Compound; Symmetry; Case; Method; Result
Sc2TiZn; P4/mmm, #123; -; PBEsol; lowest optical phonon at the zone centre (negative if imaginary) 145.3 cm⁻¹
CuZn2Ge; Pmm2, #25; -; HSE06; volume 15.2 Å³ per atom
GeAs2S4; R-3m, #166; -; r²SCAN+rVV10; formation energy -0.17 eV per atom
Ag2HgGeTe2Se2; C2; -; mBJ; hole mass (harmonic mean over directions) 1.247 m_e
CrMo3Ru2; R-3m; -; HSE12s; "density of states within about 0.4 eV of the Fermi level 0.560 states/eV per atom; shear modulus (Hill average) 122.6 GPa; Young's modulus (Hill average) 321.5 GPa; highest zone-centre vibration of the computed cell 396.8 cm⁻¹; energy of mixing from Cr2Ru and Mo2Ru in the Fd-3m structure -14.71 meV/atom; Poisson's ratio (Hill average) 0.311"
ordered SbScSe0.5S1.5Te; Cm, #8; -; HSE06+D3(BJ); "hole mass (harmonic mean over directions) 0.382 m_e; energy of mixing from SbScSe2Te and SbScS2Te in the Cm structure 19.47 meV/atom"
Cu3Au-type Ni3Sn; -; +3% (001) biaxial strain; r²SCAN; lowest optical phonon at the zone centre (negative if imaginary) 124.9 cm⁻¹
Zr2Ti2PbSb; I4mm, #107; -; r²SCAN; volume 21.1 Å³ per atom